| Compound | Symmetry | Method | Remark | Effective mass of electrons [m_e] |
|---|---|---|---|---|
| LaLu4AgS8 | R3m | HSE | - | 0.52 |
| ordered Ga0.2Al0.8N | Imm2 | WC | doubtful | 0.37 |
| In4SnGeS2 | I-4 | HSE | - | 0.04 |
| In2Ga2STe3 | Pm | HSE06+D3(BJ) | doubtful | 0.18 |
| HgZn2CdSSe3 | Cm | r²SCAN | - | 0.09 |
| Ga2AlAs2P | Cm | optPBE-vdW | - | 0.07 |
| InGa3Te4I4 | P1 | r²SCAN+D3(BJ) | - | 0.38 |
| CaBi2O6 | P-31m | mTASK | - | 0.53 |
| Sr2AgAuO4 | C2/m | TM | - | 0.32 |
| ordered CdSe0.125Te0.875 | P-42m | r²SCAN | - | 0.09 |
| Fr2BaPbF6 | R3 | r²SCAN+SOC | - | 1.66 |
| Ag2InBS4 | I-4 | GGA-PBEsol | - | 0.17 |